Relaxed structures from a DFT study of CH3 adsorbed on Ru(0001) precovered with 1.3 cod per nm²

They can include metastable forms and reference structures, such as a clean host or a free molecule. Learned potentials proposed many of the starting structures, and made any amorphous part.

A slab (C17H27Ru100), relaxed in rev-vdW-DF2 with the first 50 atoms held:
144
Lattice="13.5531 0 0 -6.7765 11.7373 0 0 0 25" pbc="T T F"
Ru 0 1.565 6
Ru 2.711 1.565 6
Ru 5.421 1.565 6
Ru 8.132 1.565 6
Ru 10.842 1.565 6
Ru -1.355 3.912 6
Ru 1.355 3.912 6
Ru 4.066 3.912 6
Ru 6.777 3.912 6
Ru 9.487 3.912 6
Ru -2.711 6.26 6
Ru 0 6.26 6
Ru 2.711 6.26 6
Ru 5.421 6.26 6
Ru 8.132 6.26 6
Ru -4.066 8.607 6
Ru -1.355 8.607 6
Ru 1.355 8.607 6
Ru 4.066 8.607 6
Ru 6.776 8.607 6
Ru -5.421 10.955 6
Ru -2.711 10.955 6
Ru 0 10.955 6
Ru 2.711 10.955 6
Ru 5.421 10.955 6
Ru 1.355 0.782 8.138
Ru 4.066 0.782 8.138
Ru 6.777 0.782 8.138
Ru 9.487 0.782 8.138
Ru 12.198 0.782 8.138
Ru 0 3.13 8.138
Ru 2.711 3.13 8.138
Ru 5.421 3.13 8.138
Ru 8.132 3.13 8.138
Ru 10.843 3.13 8.138
Ru -1.355 5.477 8.138
Ru 1.355 5.477 8.138
Ru 4.066 5.477 8.138
Ru 6.777 5.477 8.138
Ru 9.487 5.477 8.138
Ru -2.711 7.825 8.138
Ru 0 7.825 8.138
Ru 2.711 7.825 8.138
Ru 5.421 7.825 8.138
Ru 8.132 7.825 8.138
Ru -4.066 10.172 8.138
Ru -1.355 10.172 8.138
Ru 1.355 10.172 8.138
Ru 4.066 10.172 8.138
Ru 6.777 10.172 8.138
Ru 1.362 8.609 10.242
Ru -0.005 1.57 10.266
Ru 2.724 1.553 10.262
Ru 5.403 1.551 10.26
Ru 8.153 1.575 10.268
Ru 10.845 1.58 10.274
Ru -1.374 3.898 10.279
Ru 1.366 3.919 10.279
Ru 4.073 3.897 10.286
Ru 6.78 3.908 10.273
Ru 9.501 3.907 10.266
Ru -2.707 6.256 10.266
Ru 0.008 6.261 10.283
Ru 2.712 6.264 10.269
Ru 5.425 6.259 10.264
Ru 8.127 6.263 10.259
Ru -4.06 8.61 10.265
Ru -1.352 8.601 10.278
Ru 4.065 8.601 10.277
Ru 6.781 8.606 10.278
Ru 5.423 10.941 10.257
Ru -5.417 10.953 10.257
Ru -2.703 10.981 10.274
Ru -0.001 10.95 10.271
Ru 2.711 10.959 10.263
Ru 1.354 0.73 12.333
Ru 9.448 0.731 12.315
Ru 12.206 0.746 12.347
Ru 6.801 0.785 12.344
Ru 5.452 3.188 12.323
Ru -1.32 5.537 12.325
Ru 1.379 5.457 12.33
Ru 4.087 5.483 12.325
Ru 6.735 5.488 12.325
Ru -2.705 7.83 12.321
Ru 5.437 7.816 12.332
Ru 8.148 7.835 12.325
Ru -4.101 10.115 12.325
Ru 6.754 10.146 12.32
Ru 4.093 10.163 12.319
Ru 8.149 3.115 12.364
Ru -0.009 3.188 12.351
Ru 2.743 3.166 12.371
Ru 9.514 5.519 12.357
Ru -0.006 7.815 12.375
Ru 2.713 7.821 12.374
Ru -1.394 10.157 12.354
Ru 1.392 10.169 12.361
Ru 4.071 0.774 12.83
Ru 10.864 3.132 12.825
C 1.356 8.613 14.03
H 6.811 0.575 14.204
H 12.383 0.854 14.209
H 1.276 0.98 14.159
H -0.083 2.885 14.249
H 2.447 2.962 14.232
H 8.148 3.459 14.212
H 9.238 5.455 14.178
H -1.162 10.366 14.246
C 2.43 0.799 14.316
C 5.666 0.781 14.342
C 11.641 1.747 14.343
C 9.998 4.553 14.316
C 3.154 2.053 14.394
C -1.214 3.017 14.427
C 9.292 3.289 14.383
H 2.257 8.081 14.45
C -1.853 11.272 14.42
H 0.458 8.096 14.47
H 1.379 9.647 14.475
H 10.139 0.363 14.93
H 6.102 2.776 14.941
H -2.103 5.953 14.977
H -4.837 10.574 14.968
C 10.581 1.294 15.333
C 5.525 1.92 15.338
C -2.536 5.007 15.348
C -4.234 11.421 15.343
C 9.472 2.33 15.557
C 4.077 2.371 15.567
C -1.41 3.99 15.585
C -2.792 10.95 15.578
H 8.521 1.804 15.739
H 4.064 3.458 15.741
H -2.792 9.861 15.737
H -0.466 4.531 15.752
H 2.072 0.002 16.295
H 11.06 1.017 16.293
H 6.003 1.642 16.3
H 10.5 5.252 16.297
H 3.66 1.901 16.475
H 9.671 2.927 16.464
H -1.601 3.403 16.501
H -2.377 11.403 16.496

A slab (C17H27Ru100), relaxed in rev-vdW-DF2 with the first 50 atoms held:
144
Lattice="13.5531 0 0 -6.7765 11.7373 0 0 0 25" pbc="T T F"
Ru 0 1.565 6
Ru 2.711 1.565 6
Ru 5.421 1.565 6
Ru 8.132 1.565 6
Ru 10.842 1.565 6
Ru -1.355 3.912 6
Ru 1.355 3.912 6
Ru 4.066 3.912 6
Ru 6.777 3.912 6
Ru 9.487 3.912 6
Ru -2.711 6.26 6
Ru 0 6.26 6
Ru 2.711 6.26 6
Ru 5.421 6.26 6
Ru 8.132 6.26 6
Ru -4.066 8.607 6
Ru -1.355 8.607 6
Ru 1.355 8.607 6
Ru 4.066 8.607 6
Ru 6.776 8.607 6
Ru -5.421 10.955 6
Ru -2.711 10.955 6
Ru 0 10.955 6
Ru 2.711 10.955 6
Ru 5.421 10.955 6
Ru 1.355 0.782 8.138
Ru 4.066 0.782 8.138
Ru 6.777 0.782 8.138
Ru 9.487 0.782 8.138
Ru 12.198 0.782 8.138
Ru 0 3.13 8.138
Ru 2.711 3.13 8.138
Ru 5.421 3.13 8.138
Ru 8.132 3.13 8.138
Ru 10.843 3.13 8.138
Ru -1.355 5.477 8.138
Ru 1.355 5.477 8.138
Ru 4.066 5.477 8.138
Ru 6.777 5.477 8.138
Ru 9.487 5.477 8.138
Ru -2.711 7.825 8.138
Ru 0 7.825 8.138
Ru 2.711 7.825 8.138
Ru 5.421 7.825 8.138
Ru 8.132 7.825 8.138
Ru -4.066 10.172 8.138
Ru -1.355 10.172 8.138
Ru 1.355 10.172 8.138
Ru 4.066 10.172 8.138
Ru 6.777 10.172 8.138
Ru 0.022 1.546 10.264
Ru 2.696 1.559 10.264
Ru 5.421 1.561 10.267
Ru 8.131 1.562 10.279
Ru 10.834 1.565 10.277
Ru -1.363 3.919 10.268
Ru 1.356 3.907 10.261
Ru 4.068 3.912 10.262
Ru 6.781 3.918 10.28
Ru 9.483 3.933 10.266
Ru -2.736 6.248 10.264
Ru 8.152 6.245 10.261
Ru -0.006 6.272 10.272
Ru 2.711 6.266 10.262
Ru 5.415 6.268 10.275
Ru -4.068 8.609 10.268
Ru -1.344 8.608 10.283
Ru 1.354 8.606 10.25
Ru 4.06 8.607 10.269
Ru 6.764 8.602 10.266
Ru -5.417 10.979 10.257
Ru -2.722 10.954 10.27
Ru -0.002 10.957 10.278
Ru 2.708 10.957 10.27
Ru 5.423 10.963 10.272
Ru 9.485 0.736 12.325
Ru 6.774 0.788 12.334
Ru 5.435 3.143 12.316
Ru -0.01 3.184 12.305
Ru -1.281 5.464 12.319
Ru 1.334 5.467 12.31
Ru 4.082 5.472 12.325
Ru 6.705 5.465 12.327
Ru 5.389 7.834 12.32
Ru 8.112 7.807 12.333
Ru -4.019 10.146 12.315
Ru 6.763 10.142 12.343
Ru -1.379 10.176 12.318
Ru 4.072 10.182 12.316
Ru 4.087 0.735 12.379
Ru 12.175 0.801 12.364
Ru 8.08 3.136 12.379
Ru 10.88 3.15 12.351
Ru 2.687 3.181 12.358
Ru -2.698 7.841 12.36
Ru 0.015 7.826 12.377
Ru 2.72 7.824 12.377
Ru 1.363 10.185 12.383
Ru 1.361 0.782 12.82
Ru 9.488 5.469 12.83
C 1.362 8.617 14.034
H 4.087 1.115 14.219
H 8.399 2.943 14.227
H 10.672 2.949 14.177
H 2.969 3.102 14.173
H 8.229 7.914 14.177
H 6.615 10.242 14.205
H 12.289 0.488 14.27
C 2.218 2.193 14.312
C 10.254 4.043 14.33
C 8.653 6.832 14.328
H -3.029 7.904 14.266
C -6.19 11.136 14.334
C -0.134 0.655 14.423
C 2.941 0.938 14.378
C 8.806 4.029 14.385
C -3.452 6.845 14.428
H 0.471 8.098 14.482
H 2.27 8.1 14.46
H 1.367 9.659 14.464
H 6.697 6.248 14.923
H -4.665 9.769 14.911
H 0.785 3.595 15.001
H -1.37 4.612 15.005
C 7.725 6.15 15.32
C -5.124 10.686 15.322
C 1.205 2.637 15.355
C -2.409 4.706 15.37
C 8.041 4.664 15.542
C 0.07 1.628 15.581
C -2.722 6.191 15.597
C -4.015 11.719 15.553
H 7.098 4.114 15.684
H -3.064 11.194 15.73
H -0.871 2.174 15.752
H -1.782 6.735 15.777
H 1.727 2.861 16.307
H 11.091 4.144 16.325
H 7.735 6.701 16.282
H -5.598 10.391 16.281
H 2.558 0.578 16.459
H 0.251 1.038 16.497
H 8.63 4.524 16.466
H -3.338 6.324 16.505

A slab (C17H27Ru100), relaxed in rev-vdW-DF2 with the first 50 atoms held:
144
Lattice="13.5531 0 0 -6.7765 11.7373 0 0 0 25" pbc="T T F"
Ru 0 1.565 6
Ru 2.711 1.565 6
Ru 5.421 1.565 6
Ru 8.132 1.565 6
Ru 10.842 1.565 6
Ru -1.355 3.912 6
Ru 1.355 3.912 6
Ru 4.066 3.912 6
Ru 6.777 3.912 6
Ru 9.487 3.912 6
Ru -2.711 6.26 6
Ru 0 6.26 6
Ru 2.711 6.26 6
Ru 5.421 6.26 6
Ru 8.132 6.26 6
Ru -4.066 8.607 6
Ru -1.355 8.607 6
Ru 1.355 8.607 6
Ru 4.066 8.607 6
Ru 6.776 8.607 6
Ru -5.421 10.955 6
Ru -2.711 10.955 6
Ru 0 10.955 6
Ru 2.711 10.955 6
Ru 5.421 10.955 6
Ru 1.355 0.782 8.138
Ru 4.066 0.782 8.138
Ru 6.777 0.782 8.138
Ru 9.487 0.782 8.138
Ru 12.198 0.782 8.138
Ru 0 3.13 8.138
Ru 2.711 3.13 8.138
Ru 5.421 3.13 8.138
Ru 8.132 3.13 8.138
Ru 10.843 3.13 8.138
Ru -1.355 5.477 8.138
Ru 1.355 5.477 8.138
Ru 4.066 5.477 8.138
Ru 6.777 5.477 8.138
Ru 9.487 5.477 8.138
Ru -2.711 7.825 8.138
Ru 0 7.825 8.138
Ru 2.711 7.825 8.138
Ru 5.421 7.825 8.138
Ru 8.132 7.825 8.138
Ru -4.066 10.172 8.138
Ru -1.355 10.172 8.138
Ru 1.355 10.172 8.138
Ru 4.066 10.172 8.138
Ru 6.777 10.172 8.138
Ru 0 1.567 10.255
Ru 2.718 1.569 10.266
Ru 5.427 1.56 10.264
Ru 8.134 1.586 10.269
Ru 10.825 1.571 10.27
Ru -1.341 3.913 10.265
Ru 1.362 3.901 10.275
Ru 4.055 3.917 10.266
Ru 6.796 3.906 10.275
Ru 9.477 3.904 10.27
Ru 8.137 6.245 10.269
Ru -2.71 6.255 10.261
Ru 0.001 6.267 10.279
Ru 2.712 6.258 10.262
Ru 5.421 6.269 10.286
Ru -4.063 8.616 10.26
Ru -1.347 8.603 10.265
Ru 1.353 8.608 10.27
Ru 4.077 8.62 10.283
Ru 6.779 8.628 10.261
Ru -5.442 10.939 10.276
Ru 5.441 10.948 10.26
Ru -2.713 10.953 10.271
Ru 0.006 10.954 10.271
Ru 2.711 10.951 10.276
Ru 4.081 0.747 12.316
Ru 6.744 0.719 12.326
Ru 1.381 0.767 12.344
Ru 12.193 0.786 12.336
Ru 5.413 3.088 12.339
Ru -0.017 3.164 12.315
Ru -1.334 5.492 12.325
Ru 1.349 5.486 12.325
Ru 4.038 5.519 12.321
Ru 9.515 5.538 12.32
Ru -2.68 7.804 12.318
Ru 0.003 7.827 12.338
Ru 2.704 7.82 12.33
Ru 8.195 7.833 12.343
Ru -3.988 10.16 12.324
Ru -1.362 10.184 12.332
Ru 1.367 10.151 12.333
Ru 4.003 10.162 12.326
Ru 9.445 0.763 12.359
Ru 2.712 3.125 12.383
Ru 10.875 3.135 12.352
Ru 6.799 5.466 12.359
Ru 5.376 7.833 12.374
Ru 8.132 3.134 12.826
Ru 6.789 10.17 12.829
H 1.086 0.863 14.242
H 12.375 0.911 14.191
H 9.693 0.992 14.244
H 10.886 2.951 14.208
H 5.335 3.341 14.176
H 6.508 5.29 14.217
H 8.016 7.649 14.168
H 5.713 7.687 14.242
C 6.483 3.141 14.324
C 9.736 3.142 14.338
C 7.598 8.745 14.318
C 5.989 11.552 14.335
C 8.997 1.895 14.419
C 7.223 4.385 14.396
C 6.151 8.747 14.406
C -6.115 11.545 14.414
C 2.576 3.202 14.531
H 1.528 3.166 14.874
H 3.017 4.142 14.901
H 10.168 5.141 14.923
H -4.007 9.32 14.945
H 4.043 10.918 14.927
H 6.019 1.167 14.961
H 3.123 2.349 14.968
C 6.61 2.019 15.342
C 9.597 4.285 15.33
C -5.039 9.412 15.332
C 5.07 10.866 15.334
C 8.059 1.565 15.576
C 8.143 4.709 15.571
C 5.421 9.393 15.579
C -5.36 10.894 15.569
H 8.071 0.476 15.738
H -4.42 11.444 15.73
H 8.11 5.792 15.769
H 4.493 8.831 15.771
H 6.134 2.325 16.295
H 10.092 4.016 16.285
H -5.061 8.847 16.286
H 5.057 11.432 16.287
H 8.468 2.023 16.494
H 7.737 4.22 16.474
H 6.048 9.285 16.482
H -5.959 11.024 16.488

A slab (C17H27Ru100), relaxed in rev-vdW-DF2 with the first 50 atoms held:
144
Lattice="13.5531 0 0 -6.7765 11.7373 0 0 0 25" pbc="T T F"
Ru 0 1.565 6
Ru 2.711 1.565 6
Ru 5.421 1.565 6
Ru 8.132 1.565 6
Ru 10.842 1.565 6
Ru -1.355 3.912 6
Ru 1.355 3.912 6
Ru 4.066 3.912 6
Ru 6.777 3.912 6
Ru 9.487 3.912 6
Ru -2.711 6.26 6
Ru 0 6.26 6
Ru 2.711 6.26 6
Ru 5.421 6.26 6
Ru 8.132 6.26 6
Ru -4.066 8.607 6
Ru -1.355 8.607 6
Ru 1.355 8.607 6
Ru 4.066 8.607 6
Ru 6.776 8.607 6
Ru -5.421 10.955 6
Ru -2.711 10.955 6
Ru 0 10.955 6
Ru 2.711 10.955 6
Ru 5.421 10.955 6
Ru 1.355 0.782 8.138
Ru 4.066 0.782 8.138
Ru 6.777 0.782 8.138
Ru 9.487 0.782 8.138
Ru 12.198 0.782 8.138
Ru 0 3.13 8.138
Ru 2.711 3.13 8.138
Ru 5.421 3.13 8.138
Ru 8.132 3.13 8.138
Ru 10.843 3.13 8.138
Ru -1.355 5.477 8.138
Ru 1.355 5.477 8.138
Ru 4.066 5.477 8.138
Ru 6.777 5.477 8.138
Ru 9.487 5.477 8.138
Ru -2.711 7.825 8.138
Ru 0 7.825 8.138
Ru 2.711 7.825 8.138
Ru 5.421 7.825 8.138
Ru 8.132 7.825 8.138
Ru -4.066 10.172 8.138
Ru -1.355 10.172 8.138
Ru 1.355 10.172 8.138
Ru 4.066 10.172 8.138
Ru 6.777 10.172 8.138
Ru 1.362 8.606 10.24
Ru 2.726 1.546 10.267
Ru -0.009 1.573 10.279
Ru 5.404 1.553 10.263
Ru 8.14 1.565 10.276
Ru 10.845 1.581 10.275
Ru -1.375 3.899 10.275
Ru 1.357 3.912 10.273
Ru 4.061 3.902 10.274
Ru 6.782 3.914 10.271
Ru 9.498 3.899 10.271
Ru -2.705 6.254 10.265
Ru 0 6.26 10.273
Ru 2.712 6.268 10.271
Ru 5.425 6.258 10.259
Ru 8.118 6.266 10.27
Ru -4.064 8.595 10.255
Ru -1.356 8.609 10.269
Ru 4.061 8.603 10.278
Ru 6.786 8.614 10.277
Ru 5.426 10.94 10.262
Ru -5.424 10.96 10.26
Ru -2.709 10.975 10.262
Ru -0.007 10.951 10.275
Ru 2.712 10.958 10.266
Ru 9.445 0.729 12.32
Ru 2.684 3.193 12.32
Ru 5.4 3.171 12.349
Ru 1.377 5.448 12.322
Ru -1.323 5.538 12.322
Ru 4.068 5.497 12.317
Ru 6.735 5.5 12.325
Ru -2.691 7.822 12.311
Ru 5.441 7.82 12.332
Ru 8.145 7.825 12.321
Ru -1.347 10.14 12.313
Ru 4.093 10.163 12.32
Ru 6.744 10.155 12.321
Ru 6.787 0.736 12.36
Ru 12.203 0.746 12.353
Ru 1.357 0.789 12.351
Ru 8.156 3.115 12.363
Ru 0.006 3.175 12.365
Ru 9.511 5.516 12.358
Ru -0.012 7.823 12.377
Ru 2.714 7.819 12.372
Ru -4.066 10.137 12.353
Ru 1.377 10.168 12.37
Ru 4.069 0.786 12.824
Ru 10.849 3.124 12.823
C 1.357 8.601 14.03
H 1.417 0.474 14.242
H 12.373 0.84 14.208
H 6.754 1.078 14.224
H 5.636 3.09 14.185
H 8.156 3.466 14.212
H 9.255 5.463 14.181
H -4.267 10.221 14.196
C 11.634 1.741 14.339
C 4.899 2.181 14.325
H -0.071 2.845 14.253
C 10.009 4.555 14.316
C -3.514 11.118 14.325
C 2.55 0.642 14.408
C 5.615 0.922 14.394
C -1.202 3.001 14.42
C 9.299 3.294 14.387
H 2.263 8.066 14.439
H 0.463 8.074 14.469
H 1.375 9.63 14.484
H 10.121 0.368 14.924
H -2.026 9.726 14.93
H 3.425 3.57 14.963
H -2.073 5.945 14.96
C 10.574 1.292 15.331
C 3.864 2.63 15.344
C -2.512 5.004 15.338
C -2.463 10.662 15.325
C 2.745 1.605 15.575
C 9.475 2.337 15.564
C -1.392 3.98 15.574
C -1.346 11.689 15.559
H -0.444 4.518 15.736
H -0.397 11.158 15.734
H 8.52 1.821 15.755
H 1.8 2.142 15.759
H 11.052 1.002 16.288
H 4.364 2.888 16.299
H -3.019 5.26 16.29
H -2.952 10.39 16.282
H 5.233 0.541 16.473
H 2.942 1.009 16.484
H 9.688 2.933 16.468
H -1.582 3.398 16.494

A slab (C16H24Ru100), relaxed in rev-vdW-DF2 with the first 50 atoms held:
140
Lattice="13.5531 0 0 -6.7765 11.7373 0 0 0 25" pbc="T T F"
Ru 0 1.565 6
Ru 2.711 1.565 6
Ru 5.421 1.565 6
Ru 8.132 1.565 6
Ru 10.842 1.565 6
Ru -1.355 3.912 6
Ru 1.355 3.912 6
Ru 4.066 3.912 6
Ru 6.777 3.912 6
Ru 9.487 3.912 6
Ru -2.711 6.26 6
Ru 0 6.26 6
Ru 2.711 6.26 6
Ru 5.421 6.26 6
Ru 8.132 6.26 6
Ru -4.066 8.607 6
Ru -1.355 8.607 6
Ru 1.355 8.607 6
Ru 4.066 8.607 6
Ru 6.776 8.607 6
Ru -5.421 10.955 6
Ru -2.711 10.955 6
Ru 0 10.955 6
Ru 2.711 10.955 6
Ru 5.421 10.955 6
Ru 1.355 0.782 8.138
Ru 4.066 0.782 8.138
Ru 6.777 0.782 8.138
Ru 9.487 0.782 8.138
Ru 12.198 0.782 8.138
Ru 0 3.13 8.138
Ru 2.711 3.13 8.138
Ru 5.421 3.13 8.138
Ru 8.132 3.13 8.138
Ru 10.843 3.13 8.138
Ru -1.355 5.477 8.138
Ru 1.355 5.477 8.138
Ru 4.066 5.477 8.138
Ru 6.777 5.477 8.138
Ru 9.487 5.477 8.138
Ru -2.711 7.825 8.138
Ru 0 7.825 8.138
Ru 2.711 7.825 8.138
Ru 5.421 7.825 8.138
Ru 8.132 7.825 8.138
Ru -4.066 10.172 8.138
Ru -1.355 10.172 8.138
Ru 1.355 10.172 8.138
Ru 4.066 10.172 8.138
Ru 6.777 10.172 8.138
Ru 0.02 1.547 10.266
Ru 2.696 1.559 10.264
Ru 5.42 1.559 10.264
Ru 8.13 1.559 10.284
Ru 10.834 1.564 10.274
Ru -1.362 3.918 10.268
Ru 1.354 3.907 10.262
Ru 4.066 3.912 10.258
Ru 6.779 3.917 10.28
Ru 9.484 3.932 10.265
Ru -2.734 6.25 10.268
Ru 8.151 6.245 10.259
Ru -0.003 6.27 10.271
Ru 2.708 6.263 10.261
Ru 5.412 6.268 10.28
Ru -4.068 8.609 10.268
Ru -1.346 8.611 10.277
Ru 1.354 8.607 10.277
Ru 4.059 8.609 10.269
Ru 6.762 8.602 10.263
Ru -5.417 10.977 10.259
Ru -2.723 10.953 10.271
Ru -0.005 10.957 10.274
Ru 2.71 10.957 10.271
Ru 5.422 10.963 10.274
Ru 9.485 0.737 12.328
Ru 6.772 0.783 12.335
Ru 5.434 3.142 12.316
Ru -0.01 3.182 12.306
Ru -1.281 5.464 12.322
Ru 1.335 5.501 12.321
Ru 4.075 5.473 12.327
Ru 6.705 5.463 12.326
Ru 0.019 7.832 12.338
Ru 2.713 7.819 12.338
Ru 5.386 7.836 12.323
Ru 8.11 7.806 12.334
Ru -4.022 10.146 12.315
Ru 6.766 10.142 12.342
Ru -1.347 10.159 12.328
Ru 1.356 10.181 12.341
Ru 4.04 10.164 12.326
Ru 4.084 0.737 12.38
Ru 12.176 0.802 12.365
Ru 8.078 3.137 12.378
Ru 10.88 3.147 12.354
Ru 2.687 3.176 12.357
Ru -2.694 7.842 12.366
Ru 1.357 0.778 12.818
Ru 9.486 5.47 12.825
H 4.081 1.116 14.221
H 10.676 2.95 14.178
H 8.402 2.951 14.228
H 2.96 3.107 14.174
H 8.235 7.919 14.174
H 6.611 10.237 14.201
H 12.281 0.479 14.267
C 2.21 2.195 14.309
C 10.259 4.047 14.327
C 8.66 6.835 14.325
H -3.023 7.914 14.261
C -6.195 11.132 14.33
C -0.141 0.65 14.42
C 2.933 0.94 14.378
C 8.811 4.034 14.386
C -3.445 6.85 14.42
H 6.705 6.255 14.929
H -4.658 9.773 14.897
H 0.763 3.592 14.982
H -1.362 4.617 14.992
C 1.19 2.64 15.345
C 7.735 6.157 15.322
C -5.126 10.683 15.315
C -2.398 4.713 15.36
C 8.051 4.671 15.545
C 0.061 1.625 15.576
C -2.708 6.199 15.585
C -4.025 11.723 15.554
H 7.108 4.122 15.692
H -3.073 11.203 15.741
H -0.882 2.165 15.751
H -1.765 6.741 15.755
H 1.706 2.877 16.297
H 11.107 4.154 16.317
H 7.749 6.71 16.282
H -5.597 10.375 16.271
H 2.536 0.582 16.458
H 0.248 1.036 16.492
H 8.644 4.532 16.466
H -3.318 6.336 16.496
